crystal & symmetry & observed & functional & result \\
\hline
Y2GaGe & Amm2 & - & PET-MAD-S 1.6 (machine-learned potential) & G_VRH 47.46 GPa; Young's modulus E in the Hill approximation 115.3 GPa; Poisson's ratio (Voigt–Reuss–Hill average) 0.214; isotropic aggregate V_P 4.790 km/s; isotropic aggregate V_S 2.888 km/s; Debye temperature from elastic wave velocities 332.6 K \\
Ag₂HgSnS₃Se & #8 & - & PBEsol & G_VRH 14.79 GPa; Young's modulus E in the Hill approximation 40.90 GPa; Poisson's ratio (Voigt–Reuss–Hill average) 0.383; isotropic aggregate V_P 3.614 km/s; isotropic aggregate V_S 1.574 km/s; Debye temperature from elastic wave velocities 181.7 K \\
Sr2BN2Cl & R-3m & - & PET-OMat-S (machine-learned potential) & G_VRH 17.02 GPa; Young's modulus E in the Hill approximation 45.33 GPa; elastic modulus C11 79.35 GPa; elastic modulus C12 31.20 GPa; elastic modulus C13 27.65 GPa; elastic modulus C33 73.19 GPa \\
rock salt burnt lime & - & shear modulus = 81 GPa, Young's modulus = 181 GPa (polycrystal, 273 K), C11 = 221.89 GPa (rock salt, 298 K, sound velocities), C12 = 62.4 GPa (B1, single crystal, 295 K), C44 = 80.03 GPa (single crystal, 300 K, resonant ultrasound spectroscopy) & LDA & G_VRH 87.05 GPa; Young's modulus E in the Hill approximation 213.3 GPa; elastic modulus C11 261.6 GPa; elastic modulus C12 63.24 GPa; elastic modulus C44 79.78 GPa \\
Al₄P₃As & #25 & - & PBEsol & G_VRH 44.11 GPa; Young's modulus E in the Hill approximation 112.4 GPa; Poisson's ratio (Voigt–Reuss–Hill average) 0.274; empirically estimated Vickers hardness 6.661 GPa; isotropic aggregate V_P 7.219 km/s \\
Si₃Ge₁₁ & #160 & - & PET-OMAD-S (machine-learned potential) & G_VRH 42.20 GPa; Young's modulus E in the Hill approximation 105.2 GPa; elastic modulus C11 132.6 GPa; elastic modulus C12 41.90 GPa; elastic modulus C13 33.66 GPa; elastic modulus C33 139.8 GPa \\
Cd₄ZnS₄Te & #119 & - & Stillinger-Weber (force field) & G_VRH 30.24 GPa; Young's modulus E in the Hill approximation 78.17 GPa; elastic modulus C11 113.7 GPa; elastic modulus C12 34.26 GPa; elastic modulus C13 44.32 GPa; elastic modulus C33 92.72 GPa \\
MnCd₃Se₄ & #111 & - & MACE-MPA-0 (machine-learned potential) & G_VRH 12.94 GPa; Young's modulus E in the Hill approximation 35.20 GPa; maximum zone-centre vibrational frequency of the computational cell 214.3 cm⁻¹; Poisson's ratio (Voigt–Reuss–Hill average) 0.360; isotropic aggregate V_P 3.425 km/s; isotropic aggregate V_S 1.601 km/s \\
GaScAl₃N₅ & #1 & - & PET-MAD-S 1.6 (machine-learned potential) & G_VRH 99.33 GPa; Young's modulus E in the Hill approximation 252.9 GPa; maximum zone-centre vibrational frequency of the computational cell 718.1 cm⁻¹; mixing energy relative to GaAl₄N₅ and GaSc₄N₅ in the I4̄ structure 33.33 meV/atom; Poisson's ratio (Voigt–Reuss–Hill average) 0.273; isotropic aggregate V_P 9.051 km/s \\
Au₃Sn₆Bi₂Sb & #12 & - & PET-OMat-S (machine-learned potential) & G_VRH 22.00 GPa; Young's modulus E in the Hill approximation 58.35 GPa; maximum zone-centre vibrational frequency of the computational cell 117.8 cm⁻¹; mixing energy relative to AuSn₂Sb and AuSn₂Bi in the R3̄m structure -1.016 meV/atom; Poisson's ratio (Voigt–Reuss–Hill average) 0.326; isotropic aggregate V_P 3.017 km/s \\
LiCdGaTe₃ & #8 & - & MACE-MPA-0 (machine-learned potential) & G_VRH 12.34 GPa; Young's modulus E in the Hill approximation 32.14 GPa; Poisson's ratio (Voigt–Reuss–Hill average) 0.302; isotropic aggregate V_P 2.992 km/s; isotropic aggregate V_S 1.592 km/s; Debye temperature from elastic wave velocities 165.9 K \\
TiAuAl & F-43m & - & PBEsol & G_VRH 58.47 GPa; Young's modulus E in the Hill approximation 152.6 GPa; elastic modulus C11 185.9 GPa; elastic modulus C12 102.7 GPa; elastic modulus C44 73.44 GPa \\
MgZnPb₂As₄ & #82 & - & MACE-MPA-0 (machine-learned potential) & G_VRH 13.13 GPa; Young's modulus E in the Hill approximation 36.24 GPa; elastic modulus C11 59.70 GPa; elastic modulus C12 42.48 GPa; elastic modulus C13 45.11 GPa; elastic modulus C33 68.71 GPa \\
GeSi₂ & #12 & - & r2SCAN & G_VRH 65.67 GPa; Young's modulus E in the Hill approximation 158.3 GPa; Poisson's ratio (Voigt–Reuss–Hill average) 0.205; empirically estimated Vickers hardness 9.917 GPa; isotropic aggregate V_P 7.207 km/s \\
KNa₂Sc₃Se₆ & #8 & - & MACE-MPA-0+D3(BJ) (machine-learned potential) & G_VRH 24.62 GPa; Young's modulus E in the Hill approximation 62.43 GPa; maximum zone-centre vibrational frequency of the computational cell 282.9 cm⁻¹; mixing energy relative to KScSe₂ and NaScSe₂ in the R3m structure 13.98 meV/atom; Poisson's ratio (Voigt–Reuss–Hill average) 0.268; isotropic aggregate V_P 4.390 km/s \\
MnGeF₆ & #2 & - & PET-OMat-S (machine-learned potential) & G_VRH 23.18 GPa; Young's modulus E in the Hill approximation 51.36 GPa; maximum zone-centre vibrational frequency of the computational cell 601.6 cm⁻¹; Poisson's ratio (Voigt–Reuss–Hill average) 0.108; isotropic aggregate V_P 3.828 km/s; isotropic aggregate V_S 2.538 km/s \\
KNaAu2S2 & Amm2 & - & MACE-MPA-0+D3(BJ) (machine-learned potential) & G_VRH 7.67 GPa; Young's modulus E in the Hill approximation 20.58 GPa; Poisson's ratio (Voigt–Reuss–Hill average) 0.341; isotropic aggregate V_P 2.334 km/s; isotropic aggregate V_S 1.147 km/s; Debye temperature from elastic wave velocities 131.7 K \\
K₂NaLiZn₂Te₄ & #21 & - & PET-OMat-S (machine-learned potential) & G_VRH 5.97 GPa; Young's modulus E in the Hill approximation 16.11 GPa; maximum zone-centre vibrational frequency of the computational cell 321.4 cm⁻¹; mixing energy relative to KLiZnTe₂ and KNaZnTe₂ in the I4̄m2 structure 0.196 meV/atom; Poisson's ratio (Voigt–Reuss–Hill average) 0.349; isotropic aggregate V_P 2.533 km/s \\
Ti2Zn & P63/mmc & - & MACE-MPA-0 (machine-learned potential) & G_VRH 57.91 GPa; Young's modulus E in the Hill approximation 148.0 GPa; elastic modulus C11 197.9 GPa; elastic modulus C12 83.91 GPa; elastic modulus C13 60.36 GPa; elastic modulus C33 194.3 GPa \\
Rh₃Cu₂In & #123 & - & PET-OMat-S (machine-learned potential) & G_VRH 55.50 GPa; Young's modulus E in the Hill approximation 150.2 GPa; elastic modulus C11 194.3 GPa; elastic modulus C12 158.9 GPa; elastic modulus C13 149.7 GPa; elastic modulus C33 228.0 GPa \\
CaHgO2 & R-3m & - & PET-OMAD-S (machine-learned potential) & G_VRH 27.68 GPa; Young's modulus E in the Hill approximation 73.86 GPa; elastic modulus C11 98.45 GPa; elastic modulus C12 36.62 GPa; elastic modulus C13 52.48 GPa; elastic modulus C33 256.9 GPa \\
CuAgSiSe₃ & #4 & - & PET-OMat-S (machine-learned potential) & G_VRH 19.27 GPa; Young's modulus E in the Hill approximation 51.78 GPa; maximum zone-centre vibrational frequency of the computational cell 415.1 cm⁻¹; mixing energy relative to Cu₂SiSe₃ and Ag₂SiSe₃ in the Cmc21 structure 4.270 meV/atom; Poisson's ratio (Voigt–Reuss–Hill average) 0.344; isotropic aggregate V_P 3.949 km/s \\
Li2AgBiF6 & R3 & - & PBEsol & G_VRH 17.80 GPa; Young's modulus E in the Hill approximation 46.45 GPa; elastic modulus C11 76.37 GPa; elastic modulus C12 39.05 GPa; elastic modulus C13 22.31 GPa \\
BaYAgSe3 & Cmcm & - & r2SCAN & G_VRH 24.46 GPa; Young's modulus E in the Hill approximation 62.67 GPa; Poisson's ratio (Voigt–Reuss–Hill average) 0.281; isotropic aggregate V_P 3.718 km/s; isotropic aggregate V_S 2.052 km/s \\